DFT results

Within AM05, Mn2CdGe (I4mm, #107) (remark: doubtful: it includes the strain energy of another functional's geometry) is found to have an energy of formation of 0.06 eV per atom.